Simulation summary

The reaction Ru(PhEt)* + H2 → Ru(H2)* + PhEt on amorphous MoO3 with 4.1 OH per nm² (a model of molybdenum's native oxide), carrying the product of Ru(PhEt)(Et-chd) → Ru(PhEt)* + Et-chd (1.46 nm² of surface per supercell) was studied in optB88-vdW//r²SCAN+rVV10 (remark: not checked against measurements; a structure isn't fully relaxed; its electronic state is in doubt; one patch of a glass that a learned potential made; the precursor's own reaction is doubtful), where its reaction energy (from the separated reactants to the separated products) equals 1.35 eV.

Dicarbonyl(cyclopentadienyl)(ethyl)ruthenium adsorbed on a full inhibitor layer of acetic acid (bound by AcOH + OH* → C2H3O2* + H2O; 3.4 per nm²) on amorphous SiO2 with 4.1 OH per nm² (1.45 nm² cell) was studied in optB88-vdW//r²SCAN+rVV10 (remark: not checked against measurements; one patch of a glass that a learned potential made; the slab has a lower form), where its molecular adsorption energy (negative if bound) equals -0.95 eV.